InGaZnO4 (amorphous, low density, 4.75 g/cm³), O atom (bonded to 4 Zn; 3.39 Å from the defect) at an O vacancy (charge 0; the missing O was bonded to 1 In and 3 Zn; nearest metals Zn at 1.6 Å, In at 1.6 Å, Zn at 2.3 Å, Zn at 3.0 Å and Zn at 3.1 Å) by r2SCAN meta-GGA (remark: such values missed their lab check; a learned potential made the glass; includes a lasting rearrangement of the glass) -> quadrupole coupling C_Q of ¹⁷O -2.23 MHz, field-gradient asymmetry η 0.85